Computed values

| crystal | space group | case | method | result |
|---|---|---|---|---|
| Ga5H9 | I4mm | at 1 GPa | G0W0+BSE | reflectance at 589 nm 14.57 %; refractive index at 589 nm 2.235 |
| Hf2Ni4ZnGa | P-3m1 | +1.6% uniaxial strain along [1-100], other dimensions held | DFT-PBEsol | reflectance at 589 nm 47.18 %; refractive index at 589 nm 2.720; optical constant k at λ = 589 nm 2.600; refractive index at 193 nm 1.304; optical constant k at λ = 193 nm 2.257 |
| Cd5S2SeTe2 | I4mm | - | mTASK | reflectance at 589 nm 20.39 %; refractive index at 589 nm 2.643; optical constant k at λ = 589 nm 0.100; refractive index at 193 nm 1.601; optical constant k at λ = 193 nm 1.600 |
| In5GaAs3Sb3 | Pmm2 | +1.5% equibiaxial strain in (100) | mBEEF | reflectance at 589 nm 39.89 %; refractive index at 589 nm 3.855; refractive index at 193 nm 0.913; optical constant k at λ = 193 nm 2.135 |
| CoPtO3 | Cmmm | - | DFT-PBEsol | reflectance at 589 nm 38.64 %; refractive index at 589 nm 2.915; optical constant k at λ = 589 nm 1.917; refractive index at 193 nm 1.804; optical constant k at λ = 193 nm 1.525 |
| Ca2RuO4 | I4/mmm | - | HLE17 | reflectance at 589 nm 9.596 %; refractive index at 589 nm 1.664; optical constant k at λ = 589 nm 0.516; refractive index at 193 nm 1.971; optical constant k at λ = 193 nm 1.842 |
| HfTa2Pt2S10 | C2/m | P = 4.5 GPa | MS1 | reflectance at 589 nm 37.95 %; refractive index at 589 nm 3.215; optical constant k at λ = 589 nm 1.720; refractive index at 193 nm 2.198; optical constant k at λ = 193 nm 1.603 |
| Ti4RuAu | P4/mmm | uniaxial [001] strain of +3.6% | MS-PBEl | reflectance at 589 nm 58.06 %; refractive index at 589 nm 3.710; optical constant k at λ = 589 nm 3.633; refractive index at 193 nm 1.129; optical constant k at λ = 193 nm 2.353 |